## Sn(NMe2)4 adsorbed on bare Si(100), with buckled dimers (p(2×2)), coverage 0.85 × 10¹⁴ cm⁻², molecular state
HSE06-D3//r2SCAN+rVV10 results
remark: the same calculation in r2SCAN+rVV10 missed its lab check; at best metastable, as a reacted form is lower in r2SCAN+rVV10
adsorption energy, negative when adsorption is favourable: -2.14 eV

## the reaction MoCl* → Mo* + Cl* on Mo(110) precovered with 23.2 B per nm², 1.12 nm² cell
rev-vdW-DF2 results
Mo-Cl bond length in the transition state (breaking bond): 2.73 Å
absolute value of the transition-state imaginary frequency, frozen slab: 59 cm^-1
net Bader charge on the adsorbate in the activated complex: 0.41 e
ZPE correction to the forward barrier: -0.01 eV

## Σ = 5 (210) symmetric tilt boundary about [001] in fcc aluminum decorated with substitutional lead, 1 Pb atom per 0.18 nm² of GB, loaded normal to the GB at 0 K, lateral dimensions fixed, 32-site bicrystal, minimum width 4.0 Å, GB spacing 15 Å, strain relative to the clean bicrystal length, tension positive
r²SCAN results
normal stress at 16.5% strain: 5.0 GPa
normal stress at 17.25% strain: 5.2 GPa
normal stress at 18% strain: 3.7 GPa

## CO adsorbed on the Co(0001) surface
detailed balance with unit sticking on optB88-vdW//rev-vdW-DF2 results
remark: the same calculation in rev-vdW-DF2 missed its lab check on binding energies
log10(k_des/s⁻¹) at 200 °C: -2.0
log10(k_des/s⁻¹) at 300 °C: 1.0
log10(k_des/s⁻¹) at 400 °C: 3.2

## a free-standing (001) film of 6 cation layers cut from antipolar orthorhombic (Pbca) HfO2, indexed on a 10.0 × 5.2 × 5.0 Å cell, with 2 H2O taken up on each face per 52 Å² cell
r2SCAN+rVV10 results
remark: the same calculation in HSE06 missed its lab check; sensitive to the arrangement of H; the k-mesh can miss a band edge
ionization energy from the bulk VBM at the surface with the higher vacuum level: 7.52 eV
depth of the bulk valence band maximum below the lower of the two surface vacuum levels: 7.13 eV

## AlN, Sn_Al, charge state -1
HSE06 (partly with r2SCAN force constants) + T-matrix results
remark: not checked against measurements; the defect's scattering is probably a little low; a weak resonance can come from the cell's size
phonon-scattering resonance frequency f_res: 2.4 THz

## Ir(111), with a quarter layer of O in fcc hollows (2×2), O atom (bonded to Mo, and to Ir of the surface) of intact adsorbed MoO2Cl2, coverage 0.98 per nm²
r2SCAN on r2SCAN+rVV10 geometries results
remark: a bond of the surface opens
ground-state q_Bader(O): -0.88 e
O Bader charge (core-hole state, incl. hole charge): -0.65 e
ΔN_Bader of the adsorbate (core-hole state minus ground state, overestimates charge transfer): 0.80

## amorphous In-Zn-O (In:Zn = 5:1) containing one interstitial N₂ molecule, at a site beside a void where it rests at charge 0 as an N2 molecule, with N bonded to In at 2.63 Å, and N bonded to In at 2.62 Å, Fermi level at the conduction band minimum, against N2 gas
r²SCAN results
remark: a learned potential made the glass; not checked against measurements; without dispersion; one site in one model
formation energy in charge state 0: 1.48 eV

## free pair of neutral nitrogen and molybdenum atoms, lowest state found, head-on (180° c.m. scattering), c.m. energies
scalar-relativistic CCSD(T) results
remark: not checked against measurements
minimum approach distance at an energy of 1000 eV: 0.4196 Å

## Cu (Fm-3m), adsorbed atomic S on the (111) surface, unreconstructed, with the A step (close-packed, with a square microfacet), on the vicinal (557) surface with terraces 12.4 Å wide, one S per 7.6 Å of step, with S in the terrace's middle, in an hcp hollow, bonded to 3 Cu of the terrace
RPBE on rescaled PBEsol geometries results
remark: not checked against measurements
energy relative to the most stable terrace site: 0.10 eV

## polar orthorhombic Hf₀.₅Zr₀.₅O₂ (space group 29) with cation-site Ga at 6.25% and compensating O vacancies on 1.56% of the O sublattice, epitaxially strained to the (001) plane of the polar phase at +2% biaxial strain, in its own lowest-energy orientation, single Hf₁₅Zr₁₅Ga₂O₆₃ SQS
GGA-PBEsol results
remark: not checked against measurements
film energy relative to the polar orthorhombic phase (Pca2_1) film: -11.8 meV per formula unit

## the gas-phase dissociative ionization e⁻ + TiF2(NH2) → TiF(NH2)⁺ + F + 2 e⁻
CCSD(T)//ωB97X-D3(BJ) results
remark: not checked against measurements
thermodynamic threshold energy at 0 K: 13.68 eV

## TiO₂ (anatase), (101) film coherently strained by -2% in plane, C2/m, crystal frame of undistorted anatase
GGA-PBEsol results
remark: the same calculation in r2SCAN+rVV10 missed its lab check; r2SCAN+rVV10 missed a lab check of how strain shifts anatase's soft mode
a-axis soft-mode frequency: 200 cm^-1
frequency of the b-polarised soft phonon: 266 cm^-1
frequency of the c-polarised soft phonon: 342 cm^-1
soft-mode share of the a-axis lattice permittivity: 0.85
fraction of the b-axis ionic permittivity due to the soft mode: 0.66
relative contribution of the soft mode to the lattice dielectric constant along c: 0.94

## substitutional nitrogen impurity (N_O) in an amorphous oxide of In and Zn in the atomic ratio 1:3, O site, d(O–Zn) = 1.93, 2.02, 2.03 Å and d(O–In) = 2.11 Å in the defect-free cell
HISS results
remark: a learned potential made the glass; not checked against measurements, and a related check on crystals missed; one site in one model
reaction energy ΔE for V_O (charge 0) + ½N₂ → filled site (charge -1) with EF at the conduction band minimum (negative if favourable): -0.48 eV
reaction energy ΔE for V_O (charge +2) + ½N₂ → filled site (charge -1) with EF at the conduction band minimum (negative if favourable): -1.48 eV

## amorphous Ga-Zn-O with Ga:Zn = 5:1, O atom (bonded to 2 Ga and 1 Zn; 2.58 Å from the defect) at an O vacancy holding one H (charge +1; as H on metal; the missing O was bonded to 3 Ga; nearest metals Ga at 1.8 Å, Ga at 2.2 Å, Ga at 2.4 Å, Ga at 3.3 Å and Ga at 3.5 Å)
r²SCAN results
remark: not checked against measurements; a learned potential made the glass; without the cell's charged background, about 0.2 eV higher per unit of positive charge; with the core hole its sign may differ
initial-state oxygen 1s core-electron binding energy minus its mean value in the film without defects: -0.44 eV
initial-state O 1s core-level binding energy shift relative to the same atom in the defect-free structure: 0.54 eV

## gaseous Mo(NtBu)(NMe2)2, name: (tert-butylimido)bis(dimethylamido)molybdenum
PBE0-D3(BJ)//ωB97X-D3(BJ) results
remark: not checked against measurements
first VDE of the corresponding monoanion: 0.55 eV

## aqueous-phase Si–O bond-breaking reaction between H₃PO₄ and Si(OH)F₂-OH, 3 additional explicit water molecules, 1 M etchant, associative mechanism
B3LYP-D4/C-PCM results
remark: this method missed its lab check
ΔG at 25 °C from the lower to the upper of the two points defining the ωB97M-V barrier: 26.9 kJ mol⁻¹

## the gas-phase ion-pair formation e⁻ + RuF2(CO)2 → RuF(CO)2⁺ + F⁻ + e⁻
CCSD(T)//ωB97X-D3(BJ) results
remark: not checked against measurements; a ground state's spin is unsure
thermodynamic threshold energy at 0 K: 9.18 eV

## RhH(CO)₃ adsorbed on the Rh(111) surface
rev-vdW-DF2 results
d_min(Rh_ads-Rh_surf): 2.62 Å
smallest bond length between C of the adsorbate and Rh of the surface: 1.98 Å
smallest bond length between H of the adsorbate and Rh of the surface: 1.81 Å
maximum Rh-C bond length within the adsorbate: 2.02 Å
maximum C-O bond length within the adsorbate: 1.23 Å
d(Rh–O) in the adsorbate: 2.28 Å

## ligand substitution [Au(H₂O)₄]³⁺ + SO₄²⁻ → [Au(HSO₄)(OH)(H₂O)₂]⁺ + H₂O in water, ligand, in any protonation state: sulfate
DLPNO-CCSD(T)/CBS//B3LYP-D4 plus ωB97M-V/SMD solvation with no outer waters results
remark: the same calculation in ωB97M-V/SMD missed its lab check; the method's mean absolute error on like measurements is 9.5 log units
log10 of the stability constant at 25 °C: 33.5

## cubic zinc-blende Al₀.₇₅Sc₀.₂₅N with Ti substituted on 12.5% of the cation sites and 4.17% of the cation sites left vacant for charge compensation, zero pressure, one Al₂₈Sc₁₂Ti₆N₄₈ SQS
r2SCAN+rVV10 results
effective number of nearest neighbors of N: 3.6
average bond length of N: 1.934 Å

## amorphous Si3N4 with 4.3 NH2 and 4.3 NH per nm², carrying the product of Mo(cht)(CO)3 → Mo(cht)(CO)2* + CO, reaction Mo(cht)(CO)2* + H2 → MoH(cht)(CO)2* + H* (with that H on an atom that held the fragment), 1.16 nm² cell, gas at 10 Pa
transition-state theory on HSE06-D3(BJ)//r2SCAN+rVV10 results
remark: not checked against measurements; a lower path may exist; its edge-sharing tetrahedra may be unusually reactive; one patch of a glass that a learned potential made; the adsorbed and transition states count from slightly different forms of the surface; the reference surface relaxed to a lower form; the slab has a lower form; with estimated vibrations
log10[k(250 °C)/s⁻¹] for the adsorbed precursor state reacting: 1.0

## nitrogen on oxygen's site with extra fluorine near the interface of amorphous SiO₂ on amorphous InGaZnO₄, model 2, 1.5 Å from interface 1 on the amorphous InGaZnO₄ side
HSE results
remark: one site in one model; includes a wider rearrangement of the stack; this method missed its lab check
thermodynamic charge-state transition energy (+2/0) measured from the valence band top of amorphous InGaZnO₄: 1.52 eV

## orthorhombic TiSi (Pnma, no. 62), freestanding [100]-oriented nanowire, 0.76 nm in diameter,, Ti₁₀Si₁₀ per period, 20 atoms in total
r²SCAN results
remark: not checked against measurements; magnetic here, unlike the bulk, perhaps spuriously
energy ΔE above the bulk crystalline phase (T = 0 K): 1.095 eV atom⁻¹
excess energy normalized by the nominal surface area at 0 K: 2.26 J m-2